First-principles data

PBEsol gives Co_Si at the (110) twin boundary of MnP-type NiSi (one solute atom per 0.68 nm²) (remark: not checked against measurements) an E_seg,min (from a substitutional site in bulk NiSi, negative if bound) of -1.12 eV.